harmonic transition-state theory on optB88-vdW//rev-vdW-DF2 run on reaction Ru(cymene)(tmm)* → Ru(CH2C(CH)CH2)(cymene)* + H* on Ru(0001) precovered with 10.1 H per nm², 1.59 nm² cell, cymene: p-cymene, tmm: trimethylenemethane (remark: the same calculation in rev-vdW-DF2 missed its lab check on clean surfaces' barriers; the search may have missed a lower arrangement of the layer; may be too fast, as any rise to the separated fragments isn't counted) finished: log10 of the forward rate constant in s⁻¹ (200 °C) = 12.0, log10 of the forward rate constant in s⁻¹ (300 °C) = 12.2, log10 of the forward rate constant in s⁻¹ (400 °C) = 12.3